Computed values

With r²SCAN+rVV10, we obtain for the reaction NH3 → NH2* + H* (dissociative adsorption) on bare monoclinic WO3(001) (1.08 nm² cell) (remark: the saddle may be that of another motion) a Bader charge of the reacting W atom at the transition state of 3.15 e, a Bader charge of the reacting O atom at the transition state of -1.10 e, a Bader charge of the reacting N atom at the transition state of -1.17 e and a Bader charge of the reacting H atom at the transition state of 0.62 e.